Computed values

distorted, bare (100) slab of cubic TaN, Br atom (bonded to Ta of the surface; one of 2 alike) of reacted Br2 (split into 2 × Br (on Ta)), adsorption density 0.65 nm⁻²
functional: PBEsol ΔSCF on r2SCAN+rVV10 geometries
remark: not checked against measurements; the thin slab distorts; the surface is metastable, as it has a lower form; the slab is probably too thin, so it may be 0.4 eV off; other products may be lower
Br 3d5/2 XPS BE shift (ref. Br bonded to Br in Br2 gas, adsorbate-free surface WF added): -5.30 eV

bare Rh(111) slab, Br atom (bonded to Si, and to Rh of the surface; one of 3 alike) of intact adsorbed SiBr4, adsorption density 1.01 nm⁻²
functional: RPBE ΔSCF on r2SCAN+rVV10 geometries
remark: not checked against measurements; at best metastable, as a reacted form is lower
ΔBE(Br 3d5/2) vs. Br bonded to Si in SiBr4(g) (adsorbate-free surface work function Φ added): -1.25 eV